interstitial H at the RhAl(110)/O-terminated α-quartz SiO2(0001) interface, preferred site, area per solute 1.25 nm², surface cell ratio 10:6, relative rotation 0°, residual SiO2 strain 0.9% / -1.1%; r2SCAN meta-GGA (remark: an idealized interface, with no sites tried inside the SiO2; the partner has distorted); smallest H-Rh spacing around the H solute 1.72 Å; atoms-in-molecules (AIM) charge of the H solute atom -0.16 e; Voronoi atomic volume of segregated H 12.8 Å³